{"compound": "In₃Ti", "space_group": "No. 139", "method": "r2SCAN", "softest optical mode frequency at q = 0 (negative if unstable) [cm^-1]": 81.99}
{"compound": "Be2CdZn2S5", "space_group": "R3m", "system": "at 12 GPa", "method": "r2SCAN", "softest optical mode frequency at q = 0 (negative if unstable) [cm^-1]": 31.09, "average ε∞": 5.483, "zero-frequency electronic refractive index (directional average)": 2.342, "linear birefringence (e-ray index minus o-ray index)": 0.098}
{"compound": "Pd2B", "space_group": "Pnnm", "system": "+1% uniaxial strain along [001]", "method": "r2SCAN", "softest optical mode frequency at q = 0 (negative if unstable) [cm^-1]": 93.51}
{"compound": "ordered HgS₀.₄Se₀.₂Te₀.₄", "space_group": "No. 160", "method": "PET-OMat-S (machine-learned potential)", "softest optical mode frequency at q = 0 (negative if unstable) [cm^-1]": 17.59}